DFT results

Na3GdCl6 in R-3 / r2SCAN+rVV10 (remark: the crystal is unstable) / energy of hydrolysis to HCl: -0.20 eV per H₂O
HgBrCl in Cmc21, anion: Cl / r2SCAN+D4 / energy of hydrolysis to HCl: 0.80 eV per H₂O